First-principles data

[HSE06 ΔSCF on r2SCAN+rVV10 geometries] pristine β-Si3N4(0001), C atom (in C6H18N3Si; bonded to 3 H and N; C-N 1.49 Å) of reacted SiH(NMe2)3 (split into C6H18N3Si (on N and Si) and H (on N)), θ = 0.67 nm⁻² (remark: not checked against measurements; the surface is metastable, as it has a lower form; other products may be lower): ΔEB(C 1s) relative to gas-phase 3DMAS (C bound to 3 H and N) = -0.61 eV
[RPBE ΔSCF on r2SCAN+rVV10 geometries] pristine Cu(110), C atom (in C6H5CoO; bonded to H, 2 C and Co, and to Cu of the surface; one of 2 alike) of the adsorbed product of the step CoCp(CO)2 → Co(C5H5)(CO)* + CO*, θ = 0.93 nm⁻² (remark: not checked against measurements; the product may have lower forms): core-level C 1s binding-energy shift (relative to C bonded to H, 2 C and Co in gaseous CoCp(CO)2, after adding the adsorbate-free surface's work function) = -1.89 eV
[HSE06 ΔSCF on r2SCAN+rVV10 geometries] bare α-Al2O3(0001), C atom (bonded to H, 2 C and Co; one of 5 alike) of intact adsorbed CoCp(CO)2, coverage 0.73 per nm² (remark: not checked against measurements): core-level C 1s binding-energy shift (relative to C bonded to H, 2 C and Co in gaseous CoCp(CO)2) = 0.01 eV
[r2SCAN ΔSCF on r2SCAN+rVV10 geometries] (101) face of alpha-cristobalite SiO2 carrying 4.9 hydroxyls per square nanometre as single silanols, C atom (in C8H21HfN2; bonded to 2 H, N and C; C-N 1.45 Å, C-C 1.53 Å) of the adsorbed product of the step O-Hf(NEt2)3* → O-HfH(NEt2)2* + EtN=CHMe (earlier: Hf(NEt2)4 binds at O-H and loses NEt2 as HNEt2), θ = 0.61 nm⁻² (remark: not checked against measurements; the product may have lower forms): core-level C 1s binding-energy shift (relative to C bonded to 2 H, N and C in gaseous Hf(NEt2)4, a mean over 8 such atoms) = 0.54 eV, initial-state part of the C 1s shift (relative to C bonded to 2 H, N and C in gaseous Hf(NEt2)4, a mean over 8 such atoms) = 0.93 eV, final-state (screening) part of the C 1s shift (relative to C bonded to 2 H, N and C in gaseous Hf(NEt2)4, a mean over 8 such atoms) = -0.39 eV
[RPBE ΔSCF on r2SCAN+rVV10 geometries] p(2×1)-O/Mo(110) (0.5 ML, threefold hollow), C atom (in C11H19O2; bonded to H and 2 C) of reacted 2,2,6,6-tetramethyl-3,5-heptanedione (enol) (split into C11H19O2 (on Mo) and H (on O)), θ = 0.55 nm⁻² (remark: not checked against measurements; other products may be lower): core-level C 1s binding-energy shift (relative to C bonded to H and 2 C in gaseous Hthd, after adding the adsorbate-free surface's work function) = -0.75 eV
[r2SCAN ΔSCF on r2SCAN+rVV10 geometries] bixbyite (Ia-3) In2O3 with a hydroxylated (111) face carrying bridging OH at an areal density of 3.4 nm⁻², C atom (in C12H33HfN4; bonded to 2 H, N and C; C-N 1.49 Å, C-C 1.52 Å; one of 2 alike) of reacted Hf(NEtMe)4 (turned into C12H33HfN4 (with H from the slab, on O)), θ = 0.56 nm⁻² (remark: not checked against measurements; other products may be lower): C 1s binding energy shift relative to C bonded to 2 H, N and C in gas-phase Hf(NEtMe)4 = -0.43 eV, initial-state effect on the C 1s BE shift, referenced to C with 2 H, N and C neighbours in gas-phase tetrakis(ethylmethylamido)hafnium = 0.50 eV, screening contribution to the C 1s binding-energy shift relative to gas-phase tetrakis(ethylmethylamido)hafnium (C bonded to 2 H, N and C) = -0.93 eV
[RPBE ΔSCF on r2SCAN+rVV10 geometries] ruthenium (0001) bearing a complete H adlayer in the fcc positions, C atom (bonded to 3 H and N; one of 3 alike) of intact adsorbed AlH3(NMe3), θ = 0.99 nm⁻² (remark: not checked against measurements; the hole is probably overscreened in this small cell; a charge-transfer final state, so the main line may lie higher): core-level C 1s binding-energy shift (relative to C bonded to 3 H and N in gaseous AlH3(NMe3), after adding the adsorbate-free surface's work function) = -0.23 eV
[HSE06 ΔSCF on r2SCAN+rVV10 geometries] bare Si(100), with buckled dimers (p(2×2)), C atom (bonded to 2 H, N and C; one of 4 alike) of intact adsorbed SiH2(NEt2)2, coverage 0.42 per nm² (remark: not checked against measurements; partly dissociated, with a bond stretched by over 18%; at best metastable, as a reacted form is lower): C 1s binding energy shift relative to the C bonded to 2 H, N and C in SiH2(NEt2)2 vapor = -0.60 eV